DFT results

r2SCAN gives Sr2SnO4 (P42/ncm) a share of Sn s in the conduction edge of 22.1 %.